amorphous InGaZnO4 (cooled at 3 K/ps), O vacancy (charge +1; the missing O was bonded to 1 In, 1 Ga and 1 Zn; nearest metals In at 2.0 Å, Zn at 2.0 Å, Ga at 2.6 Å, Ga at 3.2 Å and In at 3.8 Å) by LAK on r2SCAN geometries (remark: not checked against measurements; a learned potential made the glass; it may ionize in a larger cell; this form is never the stable one in HSE06) → overall ESR hyperfine broadening from In, Ga and H nuclei (standard deviation σ) 535.8 mT, second-moment width √M_2 of the full In, Ga and H ESR hyperfine envelope omitting the nucleus with the largest share of M_2 19.0 mT, spin participation ratio (as a fraction of a cell of about 170 atoms) 0.032
amorphous gallium-zinc oxide (5:1 Ga:Zn), O vacancy (charge +1) by HSE06 on r2SCAN geometries (remark: not checked against measurements; a learned potential made the glass; such forms are almost never the stable ones; some sites may ionize in a larger cell; some sites aren't minima in HSE06) → total In, Ga and H hyperfine broadening of the ESR signal (1σ), average of 29 sites 98.9 mT, standard deviation σ of the entire electron paramagnetic resonance spectrum due to indium, gallium and hydrogen hyperfine splittings, smallest of 29 sites 41.7 mT, standard deviation σ of the entire electron paramagnetic resonance spectrum due to indium, gallium and hydrogen hyperfine splittings, largest of 29 sites 176.2 mT, SD (1σ) of the rms width of the whole EPR hyperfine pattern (In, Ga and H nuclei, 29 sites) 37.1 mT